Crystal  Symmetry  Case  Functional  Remark  Result
GeSe2  -  (110) film, about 7 Å thick, with S for the outermost Se  PBEsol  -  density of states at the Fermi level 0.347 states/eV per atom
PdAg2  Immm  -  PBEsol  -  density of states at the Fermi level 0.306 states/eV per atom; mean Fermi velocity 9.812 10⁵ m/s
ZrTiSe4  P2/m  freestanding sheet, N = 3 layers  LDA  -  density of states at the Fermi level 0.182 states/eV per atom
ScSbSTe2  R3m  freestanding sheet, N = 3 layers  LDA (VWN)  -  density of states at the Fermi level 0.206 states/eV per atom
AuCuAl4  Cmme  (110) slab, film 6.6 angstroms in thickness  PBEsol  doubtful  density of states at the Fermi level 0.292 states/eV per atom
HfN  P63/mmc  (10-10) surface, 10.8 Å film  PBEsol  -  density of states at the Fermi level 0.398 states/eV per atom
ZrNb2  Fmmm  (010) slab, film 19.7 angstroms in thickness  PBEsol  -  density of states at the Fermi level 1.554 states/eV per atom
In  -  (111) thin film, thickness ≈ 9 Å, Sn substituted for the outermost In  r2SCAN  doubtful  density of states at the Fermi level 0.569 states/eV per atom
CoPdSi2  P21  (001) surface, 13.8 Å film  r2SCAN  -  density of states at the Fermi level 0.371 states/eV per atom
MgP2TiS6  C2  freestanding sheet, 1-layer  PBE+rVV10L  not the ground state; doubtful: the smearing may have much effect on the result  density of states at the Fermi level 0.284 states/eV per atom; spin polarisation near the Fermi level 46.25 %; largest spin moment on one atom 1.293 μB
α-MoSi2  -  -  PBEsol  -  density of states at the Fermi level 0.083 states/eV per atom
Ca2InN  Cmcm  (001) slab, film 12.5 angstroms in thickness  r2SCAN  doubtful  density of states at the Fermi level 0.375 states/eV per atom
β-Sn-type InSb  -  (100) slab, film 17.9 angstroms in thickness  revPBE  -  density of states at the Fermi level 0.510 states/eV per atom
CdIn3  P63/mmc  -  PBEsol  doubtful  density of states at the Fermi level 0.429 states/eV per atom
BaSi  Cmcm  (001) slab, film 4.1 angstroms in thickness  PBE  -  density of states at the Fermi level 1.045 states/eV per atom
VCoCu  Imm2  (010) surface, 10.5 Å film  PBE  -  density of states at the Fermi level 1.095 states/eV per atom